Simulation summary

According to HSE06 ΔSCF, a Ga atom (bonded to 5 O at 1.85 to 2.13 Å; 2.7 Å from the defect's centre; 4.3 Å into the amorphous InGaZnO4 from the interface) at an O vacancy with added F (charge +1; 1.9 Å into the amorphous InGaZnO4 from the interface) in a stack of amorphous SiO2 on amorphous InGaZnO4 (model 2) (remark: atoms' shifts narrowly missed their lab check; one small model of the interface) has a core-level Ga 2p binding-energy shift (relative to the same atom without the defect) of 0.43 eV.

According to ωB97M-V//ωB97X-D3(BJ), the gas-phase dissociation CrO2(NEtMe)2⁺ → CrO2(NEtMe)⁺ (rearranged) + NEtMe (remark: not checked against measurements; the double hybrid and the other functionals disagree; spin-contaminated; a ground state's spin is unsure) has a dissociation energy at 0 K of 3.37 eV.

At the RPBE//rev-vdW-DF2 level, the reaction SiFCH3* → CH3* + SiF* on Pt(111) shows an activation barrier from the adsorbed reactant of 0.73 eV.

At the RPBE-D3//r2SCAN+rVV10 level, Ti(NMe2)4 adsorbed on bare In0.5Ga0.5As(110) (adsorbed as the whole molecule, 0.51 per square nanometre) (remark: the same calculation in r2SCAN+rVV10 missed its lab check; the alloy is an ordered stand-in) shows an adsorption energy (negative if bound) of -1.01 eV.

At the PBEsol level, Se-substituted polar orthorhombic Hf0.5Zr0.5O2 (Pca2_1) with Se on 1.56% of the anion sites (zero stress, single Hf16Zr16O63Se SQS cell, homogeneous polarization switching with polar and spacer layers interchanged) (remark: not checked against measurements; another path to the same state is lower) shows a switching barrier of 84.8 meV per formula unit.

At the r2SCAN level, an O atom (bonded to 1 Ga and 3 Zn; 2.98 Å from the defect) at an O vacancy (charge +2; the missing O was bonded to 1 In and 3 Zn; nearest metals Zn at 1.8 Å, Zn at 2.0 Å, Zn at 2.2 Å, In at 2.4 Å and Ga at 3.5 Å) in amorphous 1:1:4 indium-gallium-zinc oxide (remark: not checked against measurements; a learned potential made the glass; without the cell's charged background, about 0.2 eV higher per unit of positive charge; with the core hole its sign may differ) shows an initial-state O 1s binding-energy shift (relative to its element's mean in the defect-free film) of 0.30 eV and an initial-state O 1s binding-energy shift (relative to the same atom without the defect) of -0.02 eV.

According to r2SCAN+rVV10, the ligand transfer F* + BCl3 → Cl* + BFCl2, which hands Cl to a top Zr atom (originally bonded to 5 F and 3 O; already with 1 Cl in place of as many F) on fluorinated (-111)-oriented slab of monoclinic ZrO2 with 18.0 × 10¹⁴ fluorine atoms per cm² (cell area 1.33 nm²) (remark: the starting surface has a lower form; the surface is metastable, as it has a lower form) has a Bader charge of the reacting Zr atom at the transition state of 2.68 e, a Bader charge of the reacting F atom at the transition state of -0.84 e, a Bader charge of the reacting B atom at the transition state of 2.17 e and a Bader charge of the reacting Cl atom at the transition state of -0.60 e.

According to binary-encounter-Bethe (BEB) theory on G0W0 levels//ωB97X-D3(BJ), gaseous Et2S (name: diethyl sulfide) (remark: this method missed its lab check) has a peak total electron-impact ionization cross section of 16.2 Å².

At the ωB97M-V/SMD//B3LYP-D4 level, the first transition state of HF2⁻-induced aqueous scission of the Si-Si bond in SiF3-SiH2F, a silicon cluster model (3 further explicit waters, etchant at 1 mol/L, associative path; at this point: Si-O forms and H transfer) shows a Si-Si Wiberg bond order (bond to the leaving group) of 0.89, an intrinsic atomic orbital charge on the central Si of 1.63 e, an intrinsic atomic orbital charge on the leaving Si of 0.85 e and a Si-O Wiberg bond order (forming bond) of 0.25.

At the LAK on r2SCAN geometries level, an O atom (bonded to 2 In and 2 Zn; 2.97 Å from the defect) at interstitial H (charge -1; as H on metal; nearest metals Zn at 1.6 Å, Zn at 1.9 Å, In at 2.0 Å, Zn at 2.2 Å and In at 3.4 Å) in amorphous 5:1:6 indium-gallium-zinc oxide (remark: such values missed their lab check; a learned potential made the glass; usually not the lowest form at this charge) shows a quadrupole coupling C_Q of ¹⁷O of 4.08 MHz.

According to DD-PBE0 on HSE06 geometries, H_i-Sc_Hf in monoclinic HfO2 [P21/c, monoclinic] (charge state -1, total spin 1/2, approximate point group C1) (remark: this charge is never the stable one) has a net spin on all the H atoms of 0.17 electrons, a net spin on all the Hf atoms of 0.50 electrons, a net spin on all the O atoms of 0.32 electrons and a net spin on all the Sc atoms of 0.01 electrons.

According to rev-vdW-DF2, Al(iPr-amd)(CH3) adsorbed on Al/Cu-terminated θ-CuAl2(101) (iPr-amd: N,N'-diisopropylacetamidinate) (remark: this method missed its lab check) has a formation energy (against Al(s), CH4(g), NH3(g) and H2(g)) of 4.93 eV.

At the PBEsol ΔSCF on r2SCAN+rVV10 geometries level, a C atom (in C2H6Pt; bonded to 3 H and Pt, and to Ni of the surface) of reacted Pt(MeCp)Me3 (split into C2H6Pt (on Ni and Si), C6H7 (on Ni and Si) and CH3 (on Si)) on bare (010) surface of NiSi (space group Pnma, b < a and b < c) (adsorbed at a surface density of 0.89 × 10¹⁴ per cm²) (remark: not checked against measurements; the thin slab distorts; the surface is metastable, as it has a lower form; other products may be lower) shows a core-level C 1s binding-energy shift (relative to C bonded to 3 H and Pt in gaseous Pt(MeCp)Me3, after adding the adsorbate-free surface's work function) of -1.13 eV.

According to RPBE//rev-vdW-DF2, adsorbed RhCl(PF3)2 on Rh(211) with preadsorbed O at 7.9 atoms/nm² (A = 1.78 nm²) (remark: the same calculation in rev-vdW-DF2 missed its lab check on clean surfaces; the surface itself rearranges; the layer rearranges into a higher form than its reference, and a lower one may exist; it may split as it lands; a bond is so stretched that an adsorbate may be little more than its pieces; an adsorbed state may be short-lived) has a change in adsorption energy from the clean surface (positive if weaker) of 1.63 eV.

According to HSE06, a Ge atom (bonded to 1 F at 1.76 Å, 2 Si at 2.37 to 2.44 Å and 1 Ge at 2.47 Å; bonded to the added F; 1.5 Å into the Si0.25Ge0.75 from the interface) at a Ge dangling bond (backed by two Si and one Ge) with added F (charge 0; 0.6 Å into the Si0.25Ge0.75 from the interface) in a stack of SiO2 on strain-relaxed Si0.25Ge0.75(001) (remark: one small model of the interface; the alloy is an ordered stand-in) has an intrinsic-atomic-orbital (IAO) charge of Ge (ground state) of 0.48 e.

According to HSE06-D3(BJ)//r2SCAN+rVV10 with a CCSD(T) cluster correction, the etch step ClF(g) → Cl (on the site's own Si) + F (on the site's own Si), with the surface's Si-Si (the named bond) and Si-F parted, and Si-F formed (the first reaction of ClF near the Si-Si back bond of (*Si)3SiF) on Si(111) capped by a monolayer of F, one on each topmost Si (cell area 1.15 nm²) (remark: not checked against measurements) has an adsorption energy before reaction (negative if bound) of -0.08 eV and a reaction energy (from the separated reactants to the product) of -3.86 eV.

At the transition-state theory on r2SCAN+rVV10 level, one HF molecule in SiO2 glass (at one cell's bottleneck, in a ring of 9 Si and 9 O atoms, centred 2.34 Å from the nearest atom of the undisturbed glass, closest contact H to O 1.68 Å) (remark: not checked against measurements; a learned potential made the glass; uncertain by an order of magnitude or more; a real film may be far more permeable) shows a log10 of the permeability in mol/(m s Pa) (that cell's, dilute gas, 200 °C) of -15.2, a log10 of the permeability in mol/(m s Pa) (that cell's, dilute gas, 400 °C) of -15.1 and a log10 of the permeability in mol/(m s Pa) (that cell's, dilute gas, 900 °C) of -14.9.

At the LC-ωPBE-D3(BJ)/SMD//B3LYP-D4 level, the reaction in which H2O2 oxidizes the Si-Si bond of the silicon model cluster SiF3-SiH2OH in water (extra explicit H2O: 3, etchant: 1 mol/L, reaction type: multistep oxidation) (remark: this method missed its lab check; the change with temperature is unreliable) shows a log10 of the Eyring rate per bond in s⁻¹ (80 °C, 1 mol/L of etchant) of 1.1.

According to PBEsol at r2SCAN's lattice, V_C-Al_Si in 4H-CSi [P63mc, hexagonal] (4H polytype, charge -2, Cs symmetry, local vibrational mode: the 3rd highest of 3, mostly of atoms other than the defect's Al, in a phonon gap) (remark: its lab check passed, but had no case like this) has a harmonic wavenumber of 658 cm-1.

At the transition-state theory on r2SCAN+rVV10 with RPBE's prefactor level, a single Sb adatom at an A step (with a square microfacet) of Ni(111) (remark: this method missed its lab check on barriers; only a scale, as the barrier is under 3 kT) shows a rate per path of hopping on the terrace (400 °C) of 1.4e+11 s⁻¹.

At the r2SCAN+rVV10 level, HfO2 (polar orthorhombic Pca2₁) doped with Sr on 6.25% of the cation sublattice and charge-balanced by vacancies on 3.12% of O sites (ε = -2% (biaxial), (111) film, Hf30Sr2O62 SQS supercell, uniform P reversal, spacer and polar layers trading places) (remark: this method missed its lab check; real films switch at far lower fields) shows an intrinsic coercive field from the path's steepest slope (forward) of 7.3 MV/cm and an intrinsic coercive field from the path's steepest slope (backward) of 4.9 MV/cm.

According to HSE06, Cr_La in hexagonal La2O3 (charge 0, spin 3/2, about Cs symmetry, nucleus: O with 1 Cr at 1.86 Å and 3 La at 2.37 to 2.39 Å, 1.86 Å from the atom with the most spin) has an isotropic ¹⁷O hyperfine coupling a of 1.14 MHz, an axial ¹⁷O hyperfine coupling b (A∥ = a + 2b) of 3.58 MHz, a quadrupole coupling eQVzz/h of ¹⁷O of -3.43 MHz, a field-gradient asymmetry η of 0.15, a net spin on the atom (in its Voronoi cell) of 0.033 electrons and a net s spin on the atom (in its PAW sphere) of -0.001 electrons.

According to HSE06 on r2SCAN geometries, a Zn atom (with a share of the trapped electrons; neighbours O at 1.95 and 2.10 Å; nearest metal Zn at 2.48 Å; 1.43 Å from the defect) at an O vacancy (charge 0; the missing O was bonded to 1 Ga and 3 Zn; nearest metals Zn at 1.4 Å, Zn at 1.8 Å, Zn at 2.1 Å, Ga at 2.2 Å and Ga at 3.5 Å) in amorphous gallium-zinc oxide (1:1 Ga:Zn) (remark: such values missed their lab check; a learned potential made the glass; the sign means little, as η is near 1) has a quadrupole coupling C_Q of ⁶⁷Zn of -31.3 MHz and a field-gradient asymmetry η of 0.97.

At the TASK on r2SCAN geometries level, InGaZnO4 (space group R3m) with 4% W substitution on the Ga sublattice (4.9×10²⁰ cm⁻³) (Ga and Zn in separate layers, periodic neutral dopants, undoped r2SCAN lattice, site symmetry 3m, no SOC) (remark: not checked against measurements; another form is close in energy, and other methods may prefer it) shows a mean energy of the minority-spin W d level in the conduction band (above the valence band edge) of 5.08 eV, a bottom of the minority-spin W d level in the conduction band (above the valence band edge) of 4.90 eV, a top of the minority-spin W d level in the conduction band (above the valence band edge) of 5.35 eV, a filling of the minority-spin W d level in the conduction band of 0.0 % and a share on W of the minority-spin W d level in the conduction band of 58 %.

At the r2SCAN level, vacancy-compensated antipolar Pbca-HfO2 (12.5 cation% La, 6.25 cation% Si, 3.12% of O sites vacant) (zero stress, one Hf26La4Si2O62 special quasirandom structure (SQS)) (remark: not checked against measurements) shows a shortest edge of the pseudocubic cell of 5.075 Å, a middle edge of the pseudocubic cell of 5.143 Å and a longest edge of the pseudocubic cell of 5.293 Å.

At the LDA level, Ruddlesden-Popper Sr4Ti3O10 with 1 La for Sr and 1 Sc for Ti in 2 formula units (lowest arrangement found, stress-free, space group P1, the ideal Ruddlesden-Popper cell's axes a ≤ b) (remark: not checked against measurements; the Ruddlesden-Popper cell can't hold tilts that may lower it; the cell is polar, so this may be a frozen ferroelectric's response; includes local shifts around the defects) shows an ionic polarization from formal charges of 4.7 μC/cm².

According to HSE06, Y_Hf-La_Zr in hafnium zirconium oxide HfZrO4 [Pc, monoclinic] (polar orthorhombic phase, Hf and Zr in alternate (001) planes, charge -1, spin 1/2, about C1 symmetry, nucleus: La with 8 O at 2.27 to 2.84 Å, part of the defect, 2.33 Å from the atom with the most spin) (remark: this charge is never the stable one; the isotropic part lacks core polarization) has an isotropic ¹³⁹La hyperfine coupling a of 106 MHz and an axial ¹³⁹La hyperfine coupling b (A∥ = a + 2b) of 49.0 MHz.

According to r2SCAN, an O atom (bonded to 4 In; 3.46 Å from the defect) at an O vacancy holding one H (charge +1; as H on metal; the missing O was bonded to 3 In and 1 Ga; nearest metals Ga at 2.0 Å, In at 2.1 Å, In at 2.2 Å, In at 2.4 Å and In at 3.6 Å) in amorphous indium-gallium oxide (3:1 In:Ga) (remark: not checked against measurements; a learned potential made the glass; without the cell's charged background, about 0.2 eV higher per unit of positive charge; with the core hole its sign may differ) has an initial-state O 1s binding-energy shift (relative to its element's mean in the defect-free film) of -0.03 eV and an initial-state O 1s binding-energy shift (relative to the same atom without the defect) of 0.19 eV.

According to HSE06, B_N in cubic BN [F-43m, cubic] (charge 0, spin 1, about Cs symmetry, nucleus: N with 4 B at 1.55 to 1.58 Å, 2.6 Å from the atom with the most spin, mean of 2 alike) (remark: the ground state is unsure) has a net p spin on the atom (in its PAW sphere) of 0.033 electrons.

At the scalar-relativistic CCSD(T) level, an isolated pair of neutral V and Co atoms (lowest electronic state found, head-on collision, by centre-of-mass energy) (remark: not checked against measurements; a point of its curve is missing) shows a distance of closest approach (at 30 eV) of 1.102 Å.

According to r2SCAN, an O atom (bonded to 2 In and 1 Ga; 3.15 Å from the defect) at interstitial H (charge -1; as H on metal; nearest metals In at 1.8 Å, In at 2.0 Å, Ga at 2.7 Å, Ga at 2.9 Å and Ga at 3.0 Å) in amorphous indium-gallium oxide (1:2 In:Ga) (remark: such values missed their lab check; a learned potential made the glass; usually not the lowest form at this charge) has a quadrupole coupling C_Q of ¹⁷O of 5.11 MHz and a field-gradient asymmetry η of 0.03.

At the HSE06 level, Ca on Mo's site in 2H-MoTe2 [P63/mmc] (remark: a charge may not be stable; a lower state may be missing) shows a transition level above valence band (-2/-3) of 1.19 eV and a transition level below conduction band (-2/-3) of 0.02 eV.